At the r²SCAN+rVV10 level, tris(acetylacetonato)ruthenium adsorbed on bare C54-TiSi2(001) slab (in-plane cell area 1.57 nm²) (remark: not checked against measurements; crowded by its periodic images; the adsorbed molecule has a nearly broken bond; the slab has a lower form) shows an E_ads of the molecule (negative = bound) of -6.63 eV.
At the transition-state theory on HSE06-D3(BJ)//r²SCAN+rVV10 level, the reaction Hf(NEtMe)4 → HfC12H32N4(H)* (in which the surface's O-H bond parts, with what it took from the surface in brackets; Hf(NEtMe)4 = tetrakis(ethylmethylamido)hafnium) at a full inhibitor layer of trimethoxy(propyl)silane (bound by Si(nPr)(OMe)3 + H* → SiC5H13O2* + CH4O; 2.5 per nm²) on OH-terminated amorphous HfO2 (6.7 OH nm⁻²) (in-plane cell area 1.19 nm², pressure of the gas 10 Pa) (remark: not checked against measurements; an unconfirmed saddle; one patch of a glass that a learned potential made; other bonds change too; with estimated vibrations) shows a log10(k_rev/s⁻¹) at 250 °C of 1.1.
According to r²SCAN+rVV10, the reaction Ru(EtCp)* + H2 → RuH(EtCp)* + H* (with that H on an atom that held the fragment) on Cu2O(100) with 5.6 bridging OH per nm² (a model of copper's native oxide), carrying the product of O-H* + Ru(EtCp)(NC4H4) → O-Ru(EtCp)* + pyrrole (in-plane cell area 1.43 nm²) (remark: not checked against measurements; the precursor's own reaction is doubtful) has a reaction energy from the separated reactants to the adsorbed products of 0.53 eV.
According to optB88-vdW//r²SCAN+rVV10, the reaction HfCp(NMe2)3 → Hf(C5H5)(NMe2)2* + NMe2* (HfCp(NMe2)3 = (cyclopentadienyl)tris(dimethylamido)hafnium) at a full inhibitor layer of isopropanol (bound by iPrOH → C3H7O* + ½ H2; 3.4 per nm²) on pristine Cu(111) (in-plane cell area 1.48 nm²) (remark: not checked against measurements; the inhibitors move aside, over an unknown barrier) has an energy of the transition state with respect to the separated reactants of 1.55 eV, an activation barrier relative to the adsorbed state of 2.41 eV, a shift of the transition-state energy by the inhibitor, inhibited less uninhibited surface, each at its best site of 1.94 eV and a reaction energy from the separated reactants to the adsorbed products of 1.28 eV.